| compound | symmetry | functional | result |
|---|---|---|---|
| YZrRu6B4 | Pmmm | DFT-r2SCAN | nearest neighbours (Ru–B) 2.16 Å; nearest neighbours (Y–Y) 3.00 Å; nearest neighbours (Zr–Zr) 3.00 Å |
| La2AuGe | No. 11 | DFT-r2SCAN | plasma frequency 2.15 eV; rms Fermi velocity 2.72 ×10⁵ m/s; resistivity times mean free path 30.9 ×10⁻¹⁶ Ω m²; lowest plasma frequency 1.72 eV; highest plasma frequency 2.56 eV; resistivity times mean free path along best axis 23.2 ×10⁻¹⁶ Ω m² |
| Zr2IrSi2 | No. 127 | DFT-r2SCAN | calculated band gap with spin-orbit coupling 0.00 eV |
| CuAl5Se8 | No. 5 | r²SCAN shifted to the HSE06 gap | refractive index at 589 nm (at 16° from c) 2.52; refractive index at 589 nm (along b) 2.53; refractive index at 589 nm (at 16° from a) 2.54 |